Calculated properties

Si2Cl6(ads) → 2 SiCl3(ads) on NbSi2(10-12) (Si-terminated) with a preadsorbed Si coverage of 3.9 nm⁻², surface cell area 1.53 nm² / r²SCAN+rVV10//rev-vdW-DF2 (remark: the same calculation in rev-vdW-DF2 missed its lab check on clean surfaces' barriers; the surface itself rearranges; the search may have missed a lower arrangement of the layer; DFT didn't follow the whole path) / reverse activation energy relative to the separately adsorbed products 2.13 eV
dissociation of adsorbed SiH3Cl into adsorbed SiH2Cl and H on F-covered, Si-terminated tetragonal MoSi2(112) (16.9 F nm⁻²), surface cell area 1.24 nm² / rev-vdW-DF2 (remark: this method missed its lab check on clean surfaces' barriers; the surface itself rearranges; the layer rearranges into a higher form than its reference, and a lower one may exist; the layer has a lower arrangement that the search missed; may include a further rebuilding of the surface) / reverse activation energy relative to the separately adsorbed products 0.81 eV
HI* → H* + I* on CoSi(100) (Co/Si-terminated) with 6.0 I/nm² preadsorbed, surface cell area 1.17 nm² / RPBE//rev-vdW-DF2 / reverse activation energy relative to the separately adsorbed products 0.70 eV / energy of the activated complex relative to the reactant in the gas phase 1.24 eV
the reaction HCOOH* → HCO* + OH* on Ru(0001) precovered with 1.9 (MeCp) per nm², 1.59 nm² cell / optB88-vdW//rev-vdW-DF2 (remark: the same calculation in rev-vdW-DF2 missed its lab check on clean surfaces' barriers; an adsorbed state may be short-lived) / reverse activation energy relative to the separately adsorbed products 0.92 eV